Calculated properties

formula	system	functional	remark	result
(101) surface of α-cristobalite SiO2 with 4.9 fluorine atoms per square nanometer	etch step (*O)3SiF + CF3(g) → (*O)2SiF(CF3) + *O• (CF3• breaking the Si-O back bond, from the Si side), 1.63 nm² supercell	transition-state theory on RPBE//r2SCAN+rVV10	r2SCAN+rVV10 missed its lab check on barriers; a lower path may exist; semilocal DFT tends to lower or remove radicals' barriers	log10 of the rate of passage through the TS in s⁻¹ per free site from the gas-phase reactant at 1 Torr and 25 °C -42.8; log10 of the rate of passage through the TS in s⁻¹ per free site from the gas-phase reactant at 1 Torr and 250 °C -23.6; log10 of the rate of passage through the TS in s⁻¹ per free site from the gas-phase reactant at 1 Torr and 600 °C -13.2
Ge(100)-(2×1), with one SH and one H on each dimer, and every SH on the same side of the row	etch step (*Ge)2(*GeH)Ge(SH) + HBr(g) → (*Ge)2(*GeH)GeBr + H2S(g) (HBr replacing SH), at the Ge that starts bonded to S at 2.27, Ge at 2.45, Ge at 2.46 and Ge at 2.51 Å, whose 2.27 Å bond breaks, 1.28 nm² cell	transition-state theory on rev-vdW-DF2//r2SCAN+rVV10	r2SCAN+rVV10 missed its lab check on barriers	log10 of the rate of passage through the TS in s⁻¹ per free site from the gas-phase reactant at 1 Torr and 25 °C -1.0; log10 of the rate of passage through the TS in s⁻¹ per free site from the gas-phase reactant at 1 Torr and 250 °C 0.3; log10 of the rate of passage through the TS in s⁻¹ per free site from the gas-phase reactant at 1 Torr and 600 °C 1.1; log10 of the elementary-step rate constant in s⁻¹ from the adsorbed state at T = 25 °C 3.0; log10 of the elementary-step rate constant in s⁻¹ from the adsorbed state at T = 250 °C 7.0; log10 of the elementary-step rate constant in s⁻¹ from the adsorbed state at T = 600 °C 9.1
slab of Si(110) whose top-layer atoms are each capped with one H	etch step (*Si)(*SiH)2SiBr + H2O(g) → (*Si)(*SiH)SiBr(OH) + *SiH2 (H2O breaking the Si-Si chain bond), 1.25 nm² supercell	transition-state theory on rev-vdW-DF2//r2SCAN+rVV10	r2SCAN+rVV10 missed its lab check on barriers	log10 of the rate of passage through the TS in s⁻¹ per free site from the gas-phase reactant at 1 Torr and 25 °C -32.2; log10 of the rate of passage through the TS in s⁻¹ per free site from the gas-phase reactant at 1 Torr and 250 °C -17.4; log10 of the rate of passage through the TS in s⁻¹ per free site from the gas-phase reactant at 1 Torr and 600 °C -9.3; log10 of the elementary-step rate constant in s⁻¹ from the adsorbed state at T = 25 °C -26.5; log10 of the elementary-step rate constant in s⁻¹ from the adsorbed state at T = 250 °C -10.8